Simulation summary

rhombohedral K3LiO8Pb3 (#166) / DFT (r2SCAN) / calculated lowest direct bandgap including spin-orbit interaction 1.59 eV
Rb3Tl3GeO8 (R-3m) / DFT (r2SCAN) / calculated lowest direct bandgap including spin-orbit interaction 1.31 eV
CaTa2O(P4O13)(P2O7) (C2/m) / DFT (r2SCAN) / calculated lowest direct bandgap including spin-orbit interaction 3.68 eV
trigonal Bi2Cl9Cs2Rb (#150) / r2SCAN+rVV10 / calculated lowest direct bandgap including spin-orbit interaction 2.53 eV